Simulation summary

[rev-vdW-DF2] γ-TiH (P42/mmc) (remark: not checked against measurements): harmonic enthalpy of formation at 298 K (from solid Ti and H2 gas at 1 bar) = -0.352 eV/atom
[PBEsol] hexagonal close-packed Zn: lattice constant a = 2.6103 Å, lattice constant c = 4.7972 Å; vs experiment: a = 2.66, c = 4.93 Å
[r²SCAN] NiAl (Pm-3m), (100) cleavage, split across an interplanar gap of 1.43 Å, exposing nickel on one face and aluminum on the opposite face (remark: r2SCAN probably overstates the clean faces' magnetism): largest atomic magnetic moment (at a rigid opening of 2.6 Å) = 0.39 μB, largest atomic magnetic moment (at a rigid opening of 3.6 Å) = 0.45 μB, largest atomic magnetic moment (rigidly separated, far apart) = 0.46 μB
[B2GP-PLYP-D3(BJ)//ωB97X-D3(BJ)] gas-phase dissociative ionization e⁻ + tBuBr → tBu + Br⁺ + 2 e⁻, parent molecule: tert-butyl bromide (remark: this method's mean absolute error is over its lab check's limit): thermochemical threshold energy at 0 K = 14.56 eV
[HSE06-D3(BJ)//r2SCAN+rVV10] Si(100)-(2×1):F with one F on each dimer atom, etch step F2(g) → F (on a further Si) + F (on its neighbour Si and the site's own Ge), with the surface's Si-Ge (the named bond) parted (the first reaction of F2 near the Ge-Si back bond of (*Si)2(*SiF)GeF; Ge in place of the reacting Si atom), cell area 1.18 nm² (remark: not checked against measurements): adsorption energy before reaction (negative if bound) = 0.02 eV, reaction energy (from the separated reactants to the product) = -5.29 eV
[r2SCAN ΔSCF] amorphous phase of In-Ga-Zn-O with 2:1:2 cation stoichiometry, In atom (with a share of the trapped electrons; neighbours O at 2.10, 2.12, 2.12 and 2.64 Å; nearest metal In at 2.88 Å; 3.46 Å from the defect) at an O vacancy holding one H (charge -1; as H on metal; the missing O was bonded to 2 In, 1 Ga and 1 Zn; nearest metals Zn at 1.9 Å, In at 2.0 Å, In at 2.5 Å, Ga at 2.6 Å and Zn at 3.2 Å) (remark: not checked against measurements; a learned potential made the glass; metals trap two of the electrons, and in HSE06 such forms are almost never as stable as charge +1; without the cell's charged background, about 0.2 eV higher per unit of positive charge): core-level In 3d binding-energy shift (relative to its element's mean in the defect-free film) = -0.31 eV
[r2SCAN+rVV10] a free-standing (110) film of 8 cation layers cut from polar orthorhombic (Pca21) Hf0.5Zr0.5O2, polar axis c, Hf and Zr in alternate planes, with 3 NH3 taken up on each face per 37 Å² cell (remark: not checked against measurements): surface stress along the cell's 5.06 Å edge (positive if tensile) = -1.91 N/m, surface stress perpendicular to the cell's 5.06 Å edge (positive if tensile) = 0.52 N/m, magnitude of the shear surface stress along the cell's 5.06 Å edge = 0.01 N/m
[harmonic transition-state theory on r2SCAN+rVV10//rev-vdW-DF2] *CH3Cl → *CH3 + *Cl on the Al/Sc-terminated Al3Sc(111) facet (remark: the same calculation in rev-vdW-DF2 missed its lab check on barriers): log10 of the forward rate constant in s⁻¹ (200 °C) = 9.0, log10 of the forward rate constant in s⁻¹ (300 °C) = 9.9, log10 of the forward rate constant in s⁻¹ (400 °C) = 10.5, log10 of the backward rate constant in s⁻¹ (300 °C, per site at unit coverages) = -5.9, log10 of the reaction probability per collision from the gas (300 °C) = -0.3
[DD-RSH-CAM] 3R-InSe, Si interstitial defect (remark: a lower state may be missing; this method missed its lab check): highest stable charge = 2 e, lowest stable charge = 0.00 e
[harmonic transition-state theory on r2SCAN+rVV10//rev-vdW-DF2] CHCHCHCHC + O → CCHCHCHC + OH reaction with all species adsorbed on Co(0001) (remark: the same calculation in rev-vdW-DF2 missed its lab check on barriers; its magnetic state may differ from rev-vdW-DF2's; the program warned about an electronic state): log10 of the forward rate constant in s⁻¹ (200 °C, per site at unit coverages) = 3.5, log10 of the forward rate constant in s⁻¹ (300 °C, per site at unit coverages) = 5.2, log10 of the forward rate constant in s⁻¹ (400 °C, per site at unit coverages) = 6.5, log10 of the backward rate constant in s⁻¹ (300 °C, per site at unit coverages) = 3.1
[ωB97X-D3(BJ)] gaseous ZnCl(NSi2H6), name: chloro(disilylamido)zinc: Zn-Cl distance = 2.086 Å, Zn-N distance = 1.817 Å, Cl-Zn-N angle = 180 degrees
[ωB97M-V//ωB97X-D3(BJ)] the gas-phase dissociative ionization e⁻ + InF2(OH) → InF2 + OH⁺ + 2 e⁻ (remark: not checked against measurements): thermochemical threshold energy at 0 K = 16.37 eV
[r²SCAN] amorphous In-Ga-Zn oxide (In:Ga:Zn = 2:3:1), O atom (bonded to 2 Ga and 1 Zn; 2.57 Å from the defect) at an O vacancy holding one H (charge -1; as H on metal; the missing O was bonded to 1 In, 2 Ga and 1 Zn; nearest metals Zn at 1.5 Å, Ga at 1.8 Å, Ga at 2.1 Å, Zn at 2.6 Å and In at 3.6 Å) (remark: not checked against measurements; a learned potential made the glass; metals trap two of the electrons, and in HSE06 such forms are almost never as stable as charge +1; without the cell's charged background, about 0.2 eV higher per unit of positive charge; with the core hole its sign may differ): initial-state O 1s binding-energy shift (relative to its element's mean in the defect-free film) = 0.05 eV, initial-state O 1s binding-energy shift (relative to the same atom without the defect) = 0.28 eV
[ωB97M-V//ωB97X-D3(BJ)] gaseous Ir(C5Me5)(C2H4), name: (ethylene)(pentamethylcyclopentadienyl)iridium: C 2p share of the orbital emptied by vertical ionization = 54 %, Ir 5d share of the orbital emptied by vertical ionization = 37 %, H 1s share of the orbital emptied by vertical ionization = 6 %, root-mean-square radius of the orbital emptied by vertical ionization = 2.0 Å
[HSE06 ΔSCF on r2SCAN+rVV10 geometries] amorphous SiO2 with 4.1 OH groups/nm², C atom (in C3H9Si; bonded to 3 H and Si; one of 3 alike) of the adsorbed product of the step O-H* + SiMe3Cl → O-SiMe3* + HCl, θ = 0.69 nm⁻² (remark: its lab check passed, but had no case like this; one small patch, and a learned potential made the glass; the surface is metastable, as it has a lower form; the product may have lower forms): core-level C 1s binding energy (from the vacuum level of the adsorbate-free surface, calibrated to one measured line) = 289.79 eV
[HSE06 on r2SCAN geometries] amorphous phase of In-Ga-Zn-O with 1:3:2 cation stoichiometry, 12 In atoms, defect-free, melt-quenched sample 1 (remark: such values missed their lab check, which had only other elements; a learned potential made the glass): mean size of the quadrupole coupling C_Q of ¹¹⁵In (over all) = 265 MHz, mean size of the quadrupole coupling C_Q of ¹¹⁵In (over the 8 bonded to 5 O) = 274 MHz, mean size of the quadrupole coupling C_Q of ¹¹⁵In (over the 3 bonded to 6 O) = 230 MHz
[LDA] w-GaN:Sc with Sc at 12.5% of cation sites, fully relaxed, single Ga42Sc6N48 SQS (remark: not checked against measurements): longitudinal sound speed along c at open circuit = 7.67 km/s
[HSE06 ΔSCF] SiO2/Si(001) stack (structure 3), Si atom (bonded to 3 Si at 2.31 to 2.38 Å; 0.0 Å from the defect's centre; 0.7 Å into the Si from the interface) at a Si dangling bond (backed by three Si, a centre of the Pb family) (charge -1; 0.7 Å into the Si from the interface) in a stack (remark: atoms' shifts narrowly missed their lab check; one small model of the interface; the frozen core made Si's shifts 12% too large in test molecules): core-level Si 2p binding-energy shift (relative to the same atom without the defect) = -1.55 eV
[LAK on r2SCAN geometries] non-crystalline In-Ga oxide of metal composition In:Ga = 1:2, Ga atom (neighbours O at 1.80, 1.84, 1.84 and 1.88 Å; nearest metal Ga at 2.95 Å; 2.62 Å from the defect) at interstitial H (charge 0; as H on metal; nearest metals Ga at 2.1 Å, Ga at 2.5 Å, In at 2.5 Å, Ga at 2.6 Å and Ga at 3.1 Å) (remark: a learned potential made the glass; the isotropic part lacks core polarization; this form is never the stable one in HSE06): isotropic ⁶⁹Ga hyperfine coupling = -22.8 MHz, principal ⁶⁹Ga hyperfine value (smallest in size) = -22.0 MHz, principal ⁶⁹Ga hyperfine value (middle in size) = -22.9 MHz, principal ⁶⁹Ga hyperfine value (largest in size) = -23.4 MHz
[LAK on r2SCAN geometries] amorphous phase of In-Ga-Zn-O with 3:1:1 cation stoichiometry, 42 In atoms, defect-free, melt-quenched sample 2 (remark: such values missed their lab check, which had only other elements; a learned potential made the glass): mean size of the quadrupole coupling C_Q of ¹¹⁵In (over all) = 204 MHz, mean size of the quadrupole coupling C_Q of ¹¹⁵In (over the 15 bonded to 5 O) = 218 MHz, mean size of the quadrupole coupling C_Q of ¹¹⁵In (over the 25 bonded to 6 O) = 197 MHz
[r2SCAN+rVV10//rev-vdW-DF2] Zn-precovered Ir(111) (15.5 Zn per nm²) with adsorbed CH3CO, A = 1.03 nm² (remark: the same calculation in rev-vdW-DF2 missed its lab check on clean surfaces): formation energy (against CH4(g), H2O(g) and H2(g)) = 2.93 eV, change in adsorption energy from the clean surface (positive if weaker) = 1.56 eV
[ωB97M-V/SMD//B3LYP-D4 with 12 explicit outer waters plus a DLPNO-CCSD(T) correction found without them] [Pt(H2O)4]²⁺ + Cl⁻ = [PtCl(H2O)3]⁺ + H2O in aqueous solution (remark: the same calculation in ωB97M-V/SMD missed its lab check; the method's mean absolute error on like measurements is 2.3 log units): log10 of the binding constant at 25 °C = 8.1
[HSE06 on r2SCAN geometries] amorphous phase of In-Ga-Zn-O with 1:1:4 cation stoichiometry, O atom (bonded to 3 Zn; 2.98 Å from the defect) at an O vacancy holding one H (charge -1; as H on metal; the missing O was bonded to 4 Zn; nearest metals Zn at 1.1 Å, Zn at 1.6 Å, Zn at 2.2 Å, Zn at 3.2 Å and Zn at 3.3 Å) (remark: such values missed their lab check; a learned potential made the glass; metals trap two of the electrons, and in HSE06 such forms are almost never as stable as charge +1; includes a lasting rearrangement of the glass): quadrupole coupling C_Q of ¹⁷O = 4.57 MHz
[r2SCAN+rVV10] Ir(111)/w-AlN(0001)/Ir(111) capacitor in short circuit, 8-cation-plane slab, fcc Ir epitaxially strained to the slab, atomically abrupt contacts, no domain walls (remark: not checked against measurements): out-of-plane zero-field polarization of the structure in the film's middle (counted from the layered hexagonal structure) = 135.7 μC/cm², electric displacement field in the film's middle = 136.1 μC/cm², out-of-plane strain in the film's middle (relative to the bulk at the same in-plane lattice) = 0.0 %, mean out-of-plane polar cation-anion offset in the bulk = 0.59 Å